Simulation summary

Q: What does B3LYP-D4/C-PCM with 12 explicit outer waters give for [CeF5(H2O)]²⁻ dissolved in water (octahedral, doublet)?
A: The average cerium–fluorine bond length is 2.329 angstrom, the d_avg(Ce–OH₂) is 2.695 angstrom, the count of donated hydrogen bonds to outer-sphere water is 2 and the number of hydrogen bonds accepted from outer-sphere water molecules is 10.